Computed values

We ran OFR2 on tetragonal AuCu₄(110) (space group I4/mmm, No. 139) (7.7 Å film) and found that its work function Φ is 4.76 eV. When tetragonal Hf₄Fe(100) (space group I4/m, No. 87) (7.7 Å film) is calculated with HSE06 hybrid DFT, the work function Φ is 3.49 eV.